orthorhombic CaPd$_3$As (space group Imma) by r2SCAN meta-GGA -> ρλ along the worst axis 24.9 ×10⁻¹⁶ Ω m²
orthorhombic Pb$_2$PdO$_6$ (space group Pnnm) by r2SCAN meta-GGA -> formation energy relative to the convex hull 4 meV per atom, cohesive energy E$_c$ 3.77 eV/atom, mass per unit volume 8.31 g/cm³, formation enthalpy with spin-orbit coupling -0.738 eV/atom
Y3Pd2PtSn3 (space group P-62m) by r2SCAN meta-GGA -> stiffness matrix element C$_{11}$ 180 GPa, stiffness matrix element C$_{12}$ 67.8 GPa, stiffness matrix element C$_{13}$ 81.7 GPa, stiffness matrix element C$_{33}$ 150 GPa, stiffness matrix element C$_{44}$ 60.6 GPa
Ir2AuSi4 (space group R-3m) by r2SCAN meta-GGA -> reflectance at a wavelength of 450 nm 47 %, reflectance at a wavelength of 550 nm 43 %, reflectance at a wavelength of 633 nm 49 %, reflectance at a wavelength of 650 nm 51 %
CePuO5 (space group C2/c) by r2SCAN meta-GGA -> formation energy from the elements -3.01 eV/atom
ScMn4Ga8 (space group I4/mmm) by r2SCAN meta-GGA -> magnitude of e²qQ/h at the Mn site 39.6 MHz, highest-frequency Mn NQR line 11.9 MHz
monoclinic NaMn(SO$_4$)$_2$ (space group C2/m) by HSE06 hybrid DFT -> calculated E$_g$ 2.76 eV
monoclinic Hg$_3$VO$_2$F$_6$ (space group C2/m) by r2SCAN+U+rVV10 shifted to the HSE06 gap -> long-wavelength index of refraction 1.91, electronic contribution to the dielectric constant 3.66, n(589 nm) 1.97, double refraction at long wavelengths 0.239, optical birefringence at 589 nm 0.275, direct absorption onset at α = 1 μm⁻¹ 2.87 eV